crystal; case; theory; remark; result
aminated monoclinic HfO2(001), with 3.8 bridging NH2 and 3.8 bridging OH per nm²; "reaction O-H* + HfCl4 → O-HfCl3* + HCl at a full inhibitor layer of aniline (bound by aniline + NH2* → C6H6N* + NH3; 3.8 per nm²), 1.06 nm² cell"; rev-vdW-DF2//r2SCAN+rVV10; "not checked against measurements; from a constrained structure, not a true saddle; the slab has a lower form; the true top may be higher"; "E_TS − E(separated reactants) 1.68 eV; energy barrier with respect to the adsorbed state 2.16 eV; ΔE_TS, inhibited minus uninhibited surface, each at its best site 2.52 eV"
bare TiN(100); "reaction GaCl3 → GaCl2* + Cl* at a full inhibitor layer of aniline (bound by aniline → C6H6N* + ½ H2; 4.5 per nm²), 1.78 nm² cell, gas at 10 Pa"; transition-state theory on rev-vdW-DF2//r2SCAN+rVV10; "not checked against measurements; from a constrained structure, not a true saddle; its electronic state is in doubt; other bonds change too; the top may be a constrained point on the way into the layer; with estimated vibrations"; log10 of the forward rate constant from the adsorbed state (s⁻¹) at 250 °C 1.7